r2SCAN meta-GGA gives InAu3Sc4 in #166 (at 1.5 GPa) an atomic volume of 19.8 Å³ per atom. PET-OMat-S (machine-learned potential) gives InAuTe4 in #12 ((001) biaxial strain, ε = -1.5%) (remark: without LO-TO splitting) a top zone-centre optical mode of 167 cm⁻¹.